GaPdEr (Pnma, orthorhombic) by DFT (r2SCAN) -> electrons per atom (filled shells, Er 5d) 2.0, band centre from the Fermi level (filled shells, Er 5d) -2.60 eV, electrons per atom (filled shells, Pd 4d) 9.2, band centre from the Fermi level (filled shells, Pd 4d) -3.65 eV, electrons per atom (filled shells, Ga 4s) 1.2, band centre from the Fermi level (filled shells, Ga 4s) -6.69 eV
GaNi$_{7}$P$_{2}$ (I4/mmm, tetragonal) by DFT (r2SCAN) -> electrons per atom (filled shells, P 3p) 3.9, band centre from the Fermi level (filled shells, P 3p) -5.86 eV
Ba2RuO2Se2 (C2/m) by DFT (r2SCAN) -> electrons per atom (filled shells, Se 4p) 4.9, band centre from the valence band top (filled shells, Se 4p) -2.12 eV
TiNiZnO$_{4}$ (P4$_{1}$22, tetragonal) by r2SCAN+U -> electrons per atom (filled shells, Zn 3d) 9.9, band centre from the valence band top (filled shells, Zn 3d) -4.57 eV, electrons per atom (filled shells, Ni 3d) 8.2, band centre from the valence band top (filled shells, Ni 3d) -2.41 eV, electrons per atom (filled shells, Ti 3d) 1.9, band centre from the valence band top (filled shells, Ti 3d) -3.70 eV
NpCs$_{2}$I$_{5}$Br (I4mm, tetragonal) by r2SCAN+U -> electrons per atom (filled shells, Cs 5p) 6.0, band centre from the valence band top (filled shells, Cs 5p) -7.48 eV, electrons per atom (filled shells, Np 6d) 2.3, electrons per atom (filled shells, Np 5f) 3.9, band centre from the valence band top (filled shells, Np 5f) -1.29 eV, electrons per atom (filled shells, I 5p) 5.4
BaZrMoN4 (P21/m) by DFT (r2SCAN) -> electrons per atom (filled shells, N 2p) 4.1, band centre from the valence band top (filled shells, N 2p) -2.25 eV
TlKSiTe$_{2}$S (C2/m, monoclinic) by r2SCAN+rVV10 -> electrons per atom (filled shells, Te 5s) 1.8, band centre from the valence band top (filled shells, Te 5s) -10.38 eV, electrons per atom (filled shells, Te 5p) 4.5, band centre from the valence band top (filled shells, Te 5p) -1.70 eV, electrons per atom (filled shells, S 3p) 4.6, band centre from the valence band top (filled shells, S 3p) -3.65 eV
AgPb(BF4)F2 (P1) by r2SCAN+rVV10 -> electrons per atom (filled shells, B 2p) 0.8, band centre from the valence band top (filled shells, B 2p) -7.81 eV, electrons per atom (filled shells, F 2p) 5.6, band centre from the valence band top (filled shells, F 2p) -4.81 eV
C$_{8}$H$_{4}$O$_{4}$Zn (P2$_{1}$/c, monoclinic) by r2SCAN+rVV10 -> electrons per atom (filled shells, O 2p) 4.8, band centre from the valence band top (filled shells, O 2p) -3.26 eV
LaNi3Ga2 (P6/mmm) by DFT (r2SCAN) -> electrons per atom (filled shells, La 5d) 2.3, band centre from the Fermi level (filled shells, La 5d) -3.18 eV, electrons per atom (filled shells, La 4f) 0.2, band centre from the Fermi level (filled shells, La 4f) -2.12 eV, electrons per atom (filled shells, Ni 3d) 8.9, band centre from the Fermi level (filled shells, Ni 3d) -2.17 eV
Rh$_{2}$YB (P6$_{2}$22, hexagonal) by DFT (r2SCAN) -> electrons per atom (filled shells, Y 4d) 1.9, band centre from the Fermi level (filled shells, Y 4d) -2.57 eV, electrons per atom (filled shells, Rh 4d) 8.3, band centre from the Fermi level (filled shells, Rh 4d) -2.59 eV, electrons per atom (filled shells, B 2p) 2.3, band centre from the Fermi level (filled shells, B 2p) -3.80 eV
Ra$_{6}$Te$_{5}$S (C2/m, monoclinic) by r2SCAN+rVV10 -> electrons per atom (filled shells, Te 5s) 1.9, band centre from the valence band top (filled shells, Te 5s) -9.17 eV, electrons per atom (filled shells, Te 5p) 5.4, band centre from the valence band top (filled shells, Te 5p) -0.79 eV, electrons per atom (filled shells, S 3p) 5.5, band centre from the valence band top (filled shells, S 3p) -1.15 eV
Bi$_{3}$TiCa (Pbcm, orthorhombic) by r2SCAN+rVV10 -> electrons per atom (filled shells, Ti 3d) 2.9, band centre from the Fermi level (filled shells, Ti 3d) -1.47 eV, electrons per atom (filled shells, Bi 6s) 1.8, band centre from the Fermi level (filled shells, Bi 6s) -10.76 eV, electrons per atom (filled shells, Bi 6p) 3.7, band centre from the Fermi level (filled shells, Bi 6p) -2.35 eV
HfInBi2 (R-3m) by r2SCAN+rVV10 -> electrons per atom (filled shells, Hf 5d) 3.1, band centre from the Fermi level (filled shells, Hf 5d) -1.99 eV, electrons per atom (filled shells, In 5s) 1.4, band centre from the Fermi level (filled shells, In 5s) -4.54 eV, electrons per atom (filled shells, In 5p) 1.6, band centre from the Fermi level (filled shells, In 5p) -3.14 eV
apatite-type Mn$_{3}$Ba$_{5}$O$_{12}$F by r2SCAN+U -> electrons per atom (filled shells, Ba 5p) 5.9, band centre from the valence band top (filled shells, Ba 5p) -11.17 eV, electrons per atom (filled shells, Mn 3d) 4.8, band centre from the valence band top (filled shells, Mn 3d) -4.34 eV, electrons per atom (filled shells, O 2p) 5.0, band centre from the valence band top (filled shells, O 2p) -2.92 eV
GaCaF$_{6}$ (Fm-3m, cubic) by DFT (r2SCAN) -> electrons per atom (filled shells, Ga 4s) 0.4, band centre from the Fermi level (filled shells, Ga 4s) -4.67 eV, electrons per atom (filled shells, Ga 4p) 0.5, band centre from the Fermi level (filled shells, Ga 4p) -2.68 eV, electrons per atom (filled shells, F 2p) 5.6, band centre from the Fermi level (filled shells, F 2p) -1.26 eV
C$_{14}$H$_{28}$Al$_{4}$B$_{2}$Br$_{14}$N$_{4}$ (P-1, triclinic) by r2SCAN+rVV10 -> electrons per atom (filled shells, N 2p) 2.9, band centre from the valence band top (filled shells, N 2p) -5.69 eV, electrons per atom (filled shells, H 1s) 0.7, band centre from the valence band top (filled shells, H 1s) -4.86 eV, electrons per atom (filled shells, Al 3p) 1.0, band centre from the valence band top (filled shells, Al 3p) -2.95 eV
PdBr3 (C2/c) by r2SCAN+rVV10 -> electrons per atom (filled shells, Pd 4d) 8.7, band centre from the valence band top (filled shells, Pd 4d) -3.05 eV, electrons per atom (filled shells, Br 4p) 5.2, band centre from the valence band top (filled shells, Br 4p) -2.34 eV
AmCrBa$_{2}$O$_{6}$ (Fm-3m, cubic) by r2SCAN+U -> electrons per atom (filled shells, Ba 5p) 5.9, band centre from the valence band top (filled shells, Ba 5p) -11.22 eV, electrons per atom (filled shells, Cr 3d) 4.1, band centre from the valence band top (filled shells, Cr 3d) -2.17 eV, electrons per atom (filled shells, Am 6d) 1.7, band centre from the valence band top (filled shells, Am 6d) -3.66 eV
GaPd$_{2}$Y (Pnma, orthorhombic) by DFT (r2SCAN) -> electrons per atom (filled shells, Ga 4p) 2.3, band centre from the Fermi level (filled shells, Ga 4p) -2.89 eV
PbLi$_{2}$SiSe$_{4}$ (Cm, monoclinic) by DFT (r2SCAN) -> electrons per atom (filled shells, Pb 6s) 1.9, band centre from the valence band top (filled shells, Pb 6s) -7.39 eV, electrons per atom (filled shells, Pb 6p) 1.5, electrons per atom (filled shells, Si 3p) 2.3, electrons per atom (filled shells, Se 4p) 4.8, band centre from the valence band top (filled shells, Se 4p) -2.05 eV
InNi$_{3}$Ge$_{2}$ (P6/mmm, hexagonal) by DFT (r2SCAN) -> electrons per atom (filled shells, Ni 3d) 8.9, band centre from the Fermi level (filled shells, Ni 3d) -2.43 eV, electrons per atom (filled shells, In 5s) 1.4, band centre from the Fermi level (filled shells, In 5s) -6.15 eV, electrons per atom (filled shells, In 5p) 2.0, band centre from the Fermi level (filled shells, In 5p) -3.93 eV
Y$_{11}$Pr$_{4}$S$_{22}$ (C2/m, monoclinic) by DFT (r2SCAN) -> electrons per atom (filled shells, Pr 5d) 1.8, electrons per atom (filled shells, Y 4d) 1.7, electrons per atom (filled shells, S 3p) 4.8, band centre from the Fermi level (filled shells, S 3p) -3.89 eV
AgPd$_{3}$B (Amm2, orthorhombic) by DFT (r2SCAN) -> electrons per atom (filled shells, Pd 4d) 9.3, band centre from the Fermi level (filled shells, Pd 4d) -3.16 eV, electrons per atom (filled shells, Ag 4d) 9.8, band centre from the Fermi level (filled shells, Ag 4d) -4.48 eV, electrons per atom (filled shells, B 2p) 2.3, band centre from the Fermi level (filled shells, B 2p) -5.09 eV
FeLi$_{4}$AsO$_{6}$ (C2, monoclinic) by r2SCAN+U -> electrons per atom (filled shells, O 2p) 5.2, band centre from the valence band top (filled shells, O 2p) -2.79 eV
Ga$_{2}$Cu$_{2}$ScY (P-3m1, trigonal) by DFT (r2SCAN) -> electrons per atom (filled shells, Y 4d) 2.0, band centre from the Fermi level (filled shells, Y 4d) -2.22 eV, electrons per atom (filled shells, Sc 3d) 1.9, band centre from the Fermi level (filled shells, Sc 3d) -2.09 eV, electrons per atom (filled shells, Cu 3d) 9.6, band centre from the Fermi level (filled shells, Cu 3d) -3.33 eV
Ga$_{2}$Ag$_{4}$Y (Cmmm, orthorhombic) by DFT (r2SCAN) -> electrons per atom (filled shells, Y 4d) 2.0, band centre from the Fermi level (filled shells, Y 4d) -2.05 eV, electrons per atom (filled shells, Ag 4d) 9.8, band centre from the Fermi level (filled shells, Ag 4d) -5.00 eV, electrons per atom (filled shells, Ga 4s) 1.2, band centre from the Fermi level (filled shells, Ga 4s) -7.03 eV
Ag$_{2}$TlF$_{6}$ (P2$_{1}$/c, monoclinic) by DFT (r2SCAN) -> electrons per atom (filled shells, F 2p) 5.6, band centre from the Fermi level (filled shells, F 2p) -3.89 eV
K$_{3}$TeCl (P2$_{1}$/m, monoclinic) by r2SCAN+rVV10 -> electrons per atom (filled shells, K 3p) 6.0, band centre from the valence band top (filled shells, K 3p) -14.03 eV, electrons per atom (filled shells, Te 5s) 1.8, band centre from the valence band top (filled shells, Te 5s) -9.11 eV, electrons per atom (filled shells, Te 5p) 5.4, band centre from the valence band top (filled shells, Te 5p) -0.70 eV
C$_{36}$H$_{28}$CuN$_{2}$O$_{2}$ (P-1, triclinic) by r2SCAN+rVV10 -> electrons per atom (filled shells, N 2p) 3.6, band centre from the valence band top (filled shells, N 2p) -5.35 eV, electrons per atom (filled shells, H 1s) 0.7, band centre from the valence band top (filled shells, H 1s) -6.18 eV, electrons per atom (filled shells, Cu 3d) 9.3, band centre from the valence band top (filled shells, Cu 3d) -2.76 eV
AuCu$_{5}$La$_{6}$ (Immm, orthorhombic) by DFT (r2SCAN) -> electrons per atom (filled shells, La 5d) 2.3, band centre from the Fermi level (filled shells, La 5d) -1.92 eV, electrons per atom (filled shells, La 4f) 0.2, band centre from the Fermi level (filled shells, La 4f) -1.49 eV, electrons per atom (filled shells, Cu 3d) 9.7, band centre from the Fermi level (filled shells, Cu 3d) -3.00 eV
Zn$_{6}$Ag$_{2}$Mg (Immm, orthorhombic) by DFT (r2SCAN) -> electrons per atom (filled shells, Ag 4d) 9.9, band centre from the Fermi level (filled shells, Ag 4d) -5.32 eV, electrons per atom (filled shells, Zn 3d) 10, band centre from the Fermi level (filled shells, Zn 3d) -7.69 eV